Calculations on an ordered monolayer of the phosphonic acid C11H23O3P (R-PO(OH)2 → RPO3H* + ½ H2, R = undec-10-enyl) on pristine (111) facet of Pt (4.28 molecules per nm², 2 per cell) with rev-vdW-DF2 yield a number of gauche dihedrals in the tail chains of 0 per cell, a number of adsorbate–surface bonds averaged over the molecules of 2 per molecule and an average distance from the adsorbate's O to the surface Pt atoms it is bonded to of 2.19 Å.
Calculations on a Ga atom (bonded to 4 O; 3.03 Å from the defect) at an O vacancy (charge +2; the missing O was bonded to 3 Ga; nearest metals Ga at 2.4 Å, Ga at 2.7 Å, Ga at 2.8 Å, Ga at 3.0 Å and Ga at 3.0 Å) in am-Ga2O3 with HSE06 on r2SCAN geometries (remark: such values missed their lab check; a learned potential made the glass) yield a C_Q(⁷¹Ga) of 25.7 MHz.
With r2SCAN + one-dimensional multiphonon theory with HSE06 coupling, we obtain for the complex formed by a nitrogen interstitial defect and a substitutional germanium impurity (N_i–Ge_Si) in diamond cubic silicon (#227) (net spin 0 μB at charge +1 and 1 μB at charge 0) (remark: depends on where the coupling is taken; such values missed their lab check badly, and real capture can be far faster) a direct multiphonon hole capture cross-section at 300 K, charge state 0 of 8.5e-16 cm².
With r2SCAN+rVV10, we obtain for the reaction B-O-H* + AlMe3 → B-O-AlMe2* + CH4 (next cycle's ligand exchange; following O-H* + BCl3 → O-BCl2* + HCl and then O-BCl2* + H2O → O-BCl(OH)* + HCl and then O-BCl(OH)* + H2O → O-B(OH)2* + HCl; the grafted B is bonded to one O of the surface) on α-cristobalite SiO2(101) with 4.9 single silanols per nm² (1.63 nm² cell) a zero-point correction to the barrier height measured from the adsorbed reactants of -0.11 eV, a zero-point energy correction to the transition-state energy relative to the separated reactants of -0.05 eV and a zero-point correction to the adsorption energy of the unreacted molecule of 0.06 eV.
Calculations on the gas-phase reaction In(CH3)2F + HF → In(CH3)F2 + CH4 with ωB97X-D3(BJ) yield an In-F distance (new bond, first product) of 1.95 Å, a Mayer bond order of the first product's new indium–fluorine bond of 0.84, a q_In (Hirshfeld, product 1) of 0.81 e, a r(H–C) for the bond formed in the second product of 1.10 Å and a H–C Mayer bond order in the second product (new bond) of 1.00.
With rev-vdW-DF2, we obtain for the band of the umbrella of CH3 bonded to three Mo (mixed with the antisymmetric deformation of CH3 bonded to three Mo; one mode per cell) at the reacting site after the step InMe3 → InMe2* + Me* on pristine Mo(110) slab (1.1 nm² cell) (remark: such values missed their lab check in r2SCAN+rVV10; the product may have lower forms) a wave number (harmonic) of 1207 cm⁻¹.
With r2SCAN+rVV10, we obtain for an In atom (in C2H6In; bonded to 2 C, and to 2 O of the surface) of the adsorbed product of the step O-H* + InMe3 → O-InMe2* + CH4 on GaAs (110) face with all top gallium sites singly occupied by OH and all top arsenic sites singly occupied by hydrogen (coverage 0.74 per nm²) (remark: the surface is metastable, as it has a lower form; the product may have lower forms) a length of the In–C bond of 2.16 Å, a shortest In–O bond length to the surface of 2.08 Å, a largest In(adsorbate)–O(surface) bond distance of 2.32 Å and a vertical offset Δz from the highest non-H atom of the pre-adsorption surface of 1.4 Å.
With rev-vdW-DF2, we obtain for Ir(hfac)(CO)2 adsorbed on Ir(211) precovered with 7.7 NH per nm² (1.82 nm² cell, hfac: hexafluoroacetylacetonate) (remark: an adsorbed state may be short-lived; it may split as it lands) a longest intra-adsorbate C-F bond length of 1.37 Å.
Calculations on tetragonal (P4mm) PbZr0.5Ti0.5O3(001) sandwiched between short-circuited Ir(001) electrodes (16 cation planes thick, ending in (Zr,Ti)O2 below and PbO above, ordered alloy, fcc Ir strained to fit the film, abrupt single-domain model, polarized toward the top interface) with PBEsol on r2SCAN+rVV10 geometries (remark: the same calculation in HSE06 missed its lab check) yield a Schottky barrier for electrons ΦBn (P away from the contact) of 0.97 eV, an n-type Schottky barrier with polarisation pointing towards the interface of 1.18 eV, a p-type SBH (polarization away from the interface) of 1.42 eV and a hole Schottky barrier height with polarization pointing toward the interface of 1.21 eV.
Calculations on acetylacetone (enol) adsorbed on amorphous Ta2O5 with 4.7 OH per nm² (coverage 0.79 per nm², intact) with r2SCAN+rVV10 (remark: not checked against measurements; one small patch, and a learned potential made the glass; the surface is metastable, as it has a lower form) yield an adsorption energy (negative if bound) of -1.36 eV.
With HISS + one-dimensional multiphonon theory with HSE06 coupling, we obtain for Ru on Zn's site in wurtzite ZnO (P63mc) (net spin 0 μB at charge +2 and 1 μB at charge +1, in a metastable form at charge +1) (remark: a lower electronic state was found; from an extrapolated curve; other routes probably dominate; such values missed their lab check badly, and real capture can be far faster) a direct multiphonon-emission cross section for conduction-band electron capture at 300 K, q = +2 of 9e-15 cm².
With r2SCAN+rVV10, we obtain for one N2 molecule in amorphous SiO_x network with stoichiometry x = 1.75 (represented by Si40O70) (at one cell's bottleneck, in a ring of 7 Si and 7 O atoms, centred 1.9 Å from the nearest atom of the undisturbed glass, closest contact N to O 2.51 Å, at the transition state) (remark: the glass is a bond-switching model) a maximum guest harmonic frequency in the frozen-host approximation of 2490 cm⁻¹, a 2nd highest harmonic normal-mode frequency of the gas species with the glass network fixed of 300 cm⁻¹, a harmonic wavenumber ν̃ of the 3rd highest guest mode in a rigid glass matrix of 250 cm⁻¹, a 4th highest harmonic eigenfrequency of the guest with the glass immobilised of 190 cm⁻¹ and a 5th highest harmonic eigenfrequency of the guest with the glass immobilised of 180 cm⁻¹.
With DFT-r2SCAN, we obtain for C on O's site next to Zn on Al's site in alpha-Al2O3 (R-3c) (in its lowest form at each charge) (remark: not checked against measurements) a trace of the relaxation volume tensor for q = +1, EF at the VBM of 9.0 Å3, a relaxation volume at charge +1, Fermi level at the bottom of the conduction band of 16.9 Å3, a dE_f/dε_∥ ((001) biaxial strain, tension positive, charge state +1, EF = E_VBM) of -228 meV/%, a strain sensitivity of the defect formation energy under [100] uniaxial tensile stress, signed minimum over orientations (q = +1, Fermi level at VBM) of -194 meV/% and a strain coefficient of the formation energy (tension positive) for uniaxial loading along [100] with free lateral relaxation, most positive over orientations, charge +1, Fermi level at EV of -2 meV/%.
Calculations on a vacancy of O next to interstitial H in cubic Sc2O3 (Ia-3) (charge -1, C1 symmetry, atom: the defect's H, with 3 Sc and 2 O as neighbours) with DFT-r2SCAN yield an on-site force constant along the stiffest axis (all other atoms fixed) of 8.43 eV/Å², a self-force constant along the middle principal axis with the rest of the lattice frozen of 3.70 eV/Å², a lowest eigenvalue of the single-atom Hessian (all other atoms frozen) of 1.74 eV/Å² and an EZP(H) − EZP(D) in the harmonic approximation of 57 meV.
Calculations on Hf substituting for one Ti atom 4.6 Å beneath the Si/Ti-terminated (131) surface of C54 TiSi2 (axes a < b < c) with rev-vdW-DF2 yield a vertical position of Hf above the clean surface's outermost atoms of -4.56 Å, an off-site relaxation distance of hafnium of 0.03 Å, a distance from the hafnium atom to its nearest silicon neighbor of 2.61 Å, a distance from the hafnium atom to its nearest titanium neighbor of 3.20 Å, a q_Bader(Hf) of 1.15 e and a max. host atom displacement of 0.10 Å.
With DFT-r2SCAN, we obtain for diffusion of Ca along the Rh(111)–α-Al2O3(0001) coincidence boundary, Al2O3 being Al-terminated (matched at 3:1 surface cells, rotated by 30°, Al2O3 strained by -2.2% and -2.2%) (remark: this method missed its lab check; an idealized interface; the cell's two interfaces act on each other across the thin layer) a relative energy of substitutional Ca, referenced to the most stable Ca state there of 0.12 eV and an energy of the Ca_Rh–V_Rh pair relative to the most stable Ca state there of 0.00 eV.